Computed values

[SevenNet-0 (machine-learned potential)] HfIr2Si4TiY4 [I-42m, no. 121]: VRH shear modulus G = 29.52 GPa, Young's modulus E in the Hill approximation = 81.20 GPa, highest zone-center phonon frequency of the computed cell = 306.1 cm⁻¹, formation energy referenced to the P-4m2 phases of Y2TiIrSi2 and Y2HfIrSi2 = 7.107 meV atom⁻¹, polycrystalline Poisson's ratio ν (Hill average) = 0.375, polycrystalline longitudinal elastic wave velocity vl = 4.439 km s⁻¹
[DFT (r2SCAN)] Ge3Mo5Si3Ti5 [Cm, no. 8], Mn at the Ti position (MnTi) (next to 2 Ge, 2 Mo, 3 Si and 4 Ti), 1-in-10 replacement: energy of substitution = 1.32 eV
[HISS] CaNiSi2 [P6_3/mmc, no. 194]: density of states within about 0.2 eV of the Fermi energy = 0.225 states/eV per atom
[r²SCAN+D3(BJ)] CdMgO2 [Pmmn, no. 59]: directionally averaged hole effective mass (harmonic mean) = 1.297 m₀
[r²SCAN+D3(BJ)] AsS2Sb2 [C2/m, no. 12], Ru at the Sb position (RuSb) (3-fold site), 1-in-12 replacement: energy of substitution = 1.51 eV
[hybrid DFT (HSE06)] AgSc2Zr2 [I4/mmm, no. 139]: density of states within about 0.4 eV of the Fermi energy = 1.026 states/eV per atom
[PET-OMat-S (machine-learned potential)] Hf2N4NbZr [R-3m, no. 166] (remark: without LO-TO splitting): highest optical phonon frequency at Γ = 535 cm⁻¹
[SOGGA] As3GeInZn(010) surface [Cm, no. 8], 4.1 Å thick (remark: doubtful: it includes the strain energy of another functional's geometry): surface energy = 0.51 J/m2